formula & space group & system & theory & result \\
\hline
CdZn3Se3Te & Pmm2 & +1.2% uniaxial strain along [010] & r2SCAN meta-GGA & energy relative to the unstrained structure 0.760 meV/atom; uniaxial tensile stress (negative in compression) 0.788 GPa \\
B3PAsSb & Cm & -0.8% uniaxial strain along [100] & PET-OMAD-S (machine-learned potential) & energy relative to the unstrained structure 0.745 meV/atom; uniaxial tensile stress (negative in compression) -2.138 GPa \\
cubic Mg-Ti-Ir-Ga compound MgTiIrGa & #216 & +2% uniaxial strain along [111], other dimensions held & DFT (PBEsol) & energy relative to the unstrained structure 4.892 meV/atom; uniaxial tensile stress (negative in compression) 5.605 GPa \\
tetragonal scheelite bismuth vanadate & - & +1% biaxial strain in the (001) plane & MACE-MPA-0 (machine-learned potential) & energy relative to the unstrained structure 1.641 meV/atom; mean in-plane normal stress in the tension-positive convention 1.963 GPa \\